## LaAg2GaAl (No. 129)
r2SCAN results
electrons per atom (filled shells, La 5d): 2.1
band centre from the Fermi level (filled shells, La 5d): -1.98 eV
electrons per atom (filled shells, La 4f): 0.1
band centre from the Fermi level (filled shells, La 4f): -1.58 eV
electrons per atom (filled shells, Ag 4d): 9.7
band centre from the Fermi level (filled shells, Ag 4d): -5.37 eV

## BaTm2CuO5 (No. 62)
r2SCAN+U results
electrons per atom (filled shells, O 2p): 5.1
band centre from the valence band top (filled shells, O 2p): -2.01 eV

## C3H6N4O (No. 14)
r2SCAN+rVV10 results
electrons per atom (filled shells, C 2p): 2.8
band centre from the valence band top (filled shells, C 2p): -4.95 eV
electrons per atom (filled shells, H 1s): 0.7
band centre from the valence band top (filled shells, H 1s): -5.27 eV
electrons per atom (filled shells, O 2p): 4.8
band centre from the valence band top (filled shells, O 2p): -2.75 eV

## Tl2TbBiSe4 (No. 10)
r2SCAN+rVV10 results
electrons per atom (filled shells, Tl 6s): 1.9
band centre from the valence band top (filled shells, Tl 6s): -4.87 eV
electrons per atom (filled shells, Tl 6p): 1.0
electrons per atom (filled shells, Tb 5d): 1.8
electrons per atom (filled shells, Bi 6s): 2.0
band centre from the valence band top (filled shells, Bi 6s): -10.63 eV

## W3CrB3 (Cmcm)
r2SCAN results
electrons per atom (filled shells, W 5d): 4.9
band centre from the Fermi level (filled shells, W 5d): -4.05 eV
electrons per atom (filled shells, Cr 3d): 5.2
band centre from the Fermi level (filled shells, Cr 3d): -2.68 eV
electrons per atom (filled shells, B 2p): 2.6
band centre from the Fermi level (filled shells, B 2p): -5.51 eV

## Sr2PdAl7 (No. 115)
r2SCAN results
electrons per atom (filled shells, Pd 4d): 9.4
band centre from the Fermi level (filled shells, Pd 4d): -3.27 eV
electrons per atom (filled shells, Al 3p): 2.4
band centre from the Fermi level (filled shells, Al 3p): -2.82 eV

## Ti6FeIr (No. 139)
r2SCAN results
electrons per atom (filled shells, Ti 3d): 2.9
band centre from the Fermi level (filled shells, Ti 3d): -1.41 eV
electrons per atom (filled shells, Fe 3d): 6.9
band centre from the Fermi level (filled shells, Fe 3d): -1.76 eV
electrons per atom (filled shells, Ir 5d): 8.0
band centre from the Fermi level (filled shells, Ir 5d): -3.81 eV

## Nb2Si2O8(SO4) (No. 9)
r2SCAN results
electrons per atom (filled shells, O 2p): 4.9
band centre from the valence band top (filled shells, O 2p): -2.84 eV

## La4Ni5Cu2 (No. 10)
r2SCAN results
electrons per atom (filled shells, La 5d): 2.4
band centre from the Fermi level (filled shells, La 5d): -2.39 eV
electrons per atom (filled shells, La 4f): 0.2
band centre from the Fermi level (filled shells, La 4f): -1.73 eV
electrons per atom (filled shells, Ni 3d): 8.9
band centre from the Fermi level (filled shells, Ni 3d): -1.85 eV

## RbMnZrF7 (Cmcm)
r2SCAN+U results
electrons per atom (filled shells, F 2p): 5.6
band centre from the valence band top (filled shells, F 2p): -3.80 eV

## PuMnGe (No. 194)
r2SCAN results
electrons per atom (filled shells, Ge 4s): 1.2
band centre from the Fermi level (filled shells, Ge 4s): -8.89 eV
electrons per atom (filled shells, Ge 4p): 2.9
band centre from the Fermi level (filled shells, Ge 4p): -2.77 eV

## GdCrOSe2 (No. 12)
r2SCAN results
electrons per atom (filled shells, Gd 5d): 1.3
band centre from the Fermi level (filled shells, Gd 5d): -4.36 eV
electrons per atom (filled shells, Gd 4f): 7.1
band centre from the Fermi level (filled shells, Gd 4f): -5.50 eV
electrons per atom (filled shells, Cr 3d): 4.5
band centre from the Fermi level (filled shells, Cr 3d): -2.91 eV

## SrYAg2 (P4/mmm)
r2SCAN results
electrons per atom (filled shells, Y 4d): 2.3
band centre from the Fermi level (filled shells, Y 4d): -1.82 eV
electrons per atom (filled shells, Ag 4d): 9.8
band centre from the Fermi level (filled shells, Ag 4d): -5.10 eV

## BaYPt2Ga2 (No. 164)
r2SCAN results
electrons per atom (filled shells, Ba 5p): 5.9
band centre from the Fermi level (filled shells, Ba 5p): -13.76 eV
electrons per atom (filled shells, Y 4d): 2.1
band centre from the Fermi level (filled shells, Y 4d): -3.12 eV
electrons per atom (filled shells, Pt 5d): 9.0
band centre from the Fermi level (filled shells, Pt 5d): -3.35 eV

## Rb2Pu2TiS6 (No. 12)
r2SCAN+rVV10 results
electrons per atom (filled shells, Rb 4p): 6.0
band centre from the valence band top (filled shells, Rb 4p): -11.72 eV
electrons per atom (filled shells, Pu 6d): 2.1
electrons per atom (filled shells, Pu 5f): 5.3
band centre from the valence band top (filled shells, Pu 5f): -0.89 eV
electrons per atom (filled shells, Ti 3d): 2.5

## C23H14Br2O (No. 2)
r2SCAN+rVV10 results
electrons per atom (filled shells, Br 4p): 5.0
band centre from the valence band top (filled shells, Br 4p): -2.62 eV

## LaCoBN (No. 129)
r2SCAN results
electrons per atom (filled shells, B 2p): 2.2
band centre from the Fermi level (filled shells, B 2p): -3.86 eV
electrons per atom (filled shells, N 2p): 3.9
band centre from the Fermi level (filled shells, N 2p): -3.55 eV

## C12H30Cl2N2NiO6 (P-1)
r2SCAN+rVV10 results
electrons per atom (filled shells, N 2p): 3.5
band centre from the valence band top (filled shells, N 2p): -5.31 eV
electrons per atom (filled shells, H 1s): 0.6
band centre from the valence band top (filled shells, H 1s): -5.98 eV
electrons per atom (filled shells, Ni 3d): 8.3
band centre from the valence band top (filled shells, Ni 3d): -1.67 eV

## BaGa2Al (No. 62)
r2SCAN results
electrons per atom (filled shells, Ba 5p): 5.9
band centre from the Fermi level (filled shells, Ba 5p): -13.55 eV
electrons per atom (filled shells, Ga 4s): 1.2
band centre from the Fermi level (filled shells, Ga 4s): -6.26 eV
electrons per atom (filled shells, Ga 4p): 2.5
band centre from the Fermi level (filled shells, Ga 4p): -2.49 eV

## Ba6Bi2SbAs (P21/c)
r2SCAN+rVV10 results
electrons per atom (filled shells, Ba 5p): 6.0
band centre from the valence band top (filled shells, Ba 5p): -13.30 eV
electrons per atom (filled shells, Bi 6s): 1.9
band centre from the valence band top (filled shells, Bi 6s): -9.16 eV
electrons per atom (filled shells, Bi 6p): 4.9
band centre from the valence band top (filled shells, Bi 6p): -0.61 eV

## Cs2KTaTe4 (I-42m)
r2SCAN+rVV10 results
electrons per atom (filled shells, Te 5s): 1.8
band centre from the valence band top (filled shells, Te 5s): -9.92 eV
electrons per atom (filled shells, Te 5p): 4.8
band centre from the valence band top (filled shells, Te 5p): -1.26 eV

## BaAgSb (P63/mmc)
r2SCAN+rVV10 results
electrons per atom (filled shells, Ba 5p): 6.0
band centre from the valence band top (filled shells, Ba 5p): -14.06 eV
electrons per atom (filled shells, Ag 4d): 9.9
band centre from the valence band top (filled shells, Ag 4d): -5.18 eV
electrons per atom (filled shells, Sb 5s): 1.7
band centre from the valence band top (filled shells, Sb 5s): -9.46 eV

## Ba3Bi2MnO9 (P-3m1)
r2SCAN+U results
electrons per atom (filled shells, Mn 3d): 4.9
band centre from the Fermi level (filled shells, Mn 3d): -3.89 eV
electrons per atom (filled shells, O 2p): 5.1
band centre from the Fermi level (filled shells, O 2p): -2.85 eV

## CaAu8Sn2 (No. 71)
r2SCAN results
electrons per atom (filled shells, Au 5d): 9.7
band centre from the Fermi level (filled shells, Au 5d): -4.48 eV
electrons per atom (filled shells, Sn 5s): 1.8
band centre from the Fermi level (filled shells, Sn 5s): -6.88 eV
electrons per atom (filled shells, Sn 5p): 2.6
band centre from the Fermi level (filled shells, Sn 5p): -3.62 eV